formula	space group	system	functional	calculated electronic band gap [eV]
Sn2Ge5Se7	R-3m	(0001) in-plane biaxial strain of -1.5%	DFT-PBEsol	0.0
Ru-Pd compound RuPd5	C2/m	+1.6% strain applied along the [100] axis	hybrid DFT (HSE06)	0.0
AlAsSiS	P3m1	(0001) in-plane biaxial strain of +1%, no out-of-plane cell relaxation	RS-DDH	2.0
Mn4Pt2LiCu	C222	-	BEEF-vdW	0.0